Computed values

According to a collision-limit estimate on CCSD(T)//PBE0-D3(BJ), the gas-phase reaction PH2(SiH3) → PH2 + SiH3 (remark: not checked against measurements) has a log10 of an upper bound on the high-pressure rate constant in s⁻¹ (200 °C) of -14.5, a log10 of an upper bound on the high-pressure rate constant in s⁻¹ (300 °C) of -8.9 and a log10 of an upper bound on the high-pressure rate constant in s⁻¹ (400 °C) of -5.0.
At the a collision-limit estimate on CCSD(T)//PBE0-D3(BJ) level, the gas-phase reaction SnMe3(acac) → SnMe3 + acac (acac: acetylacetonato) (remark: not checked against measurements) shows a log10 of an upper bound on the high-pressure rate constant in s⁻¹ (200 °C) of -15.3, a log10 of an upper bound on the high-pressure rate constant in s⁻¹ (300 °C) of -9.2 and a log10 of an upper bound on the high-pressure rate constant in s⁻¹ (400 °C) of -4.9.
At the a collision-limit estimate on ωB97M(2)//PBE0-D3(BJ) level, the gas-phase reaction SiCl3(NMe2) → SiCl3 + NMe2 (remark: not checked against measurements) shows a log10 of an upper bound on the high-pressure rate constant in s⁻¹ (200 °C) of -26.3, a log10 of an upper bound on the high-pressure rate constant in s⁻¹ (300 °C) of -18.3 and a log10 of an upper bound on the high-pressure rate constant in s⁻¹ (400 °C) of -12.7.
At the a collision-limit estimate on PBE0-D3(BJ) level, the gas-phase reaction BF(OH)2 → B(OH)2 + F (remark: not checked against measurements) shows a log10 of an upper bound on the high-pressure rate constant in s⁻¹ (200 °C) of -58.2, a log10 of an upper bound on the high-pressure rate constant in s⁻¹ (300 °C) of -45.1 and a log10 of an upper bound on the high-pressure rate constant in s⁻¹ (400 °C) of -35.8.